DFT results

In2 La1 Sc2 Y1 Zn2 (#115) | GGA-PBEsol (remark: doubtful: the cell and its end members may not have kept one structure) | excess enthalpy over a mechanical mixture of P42/mmc YScZnIn and P42/mmc LaScZnIn -2.777 meV per atom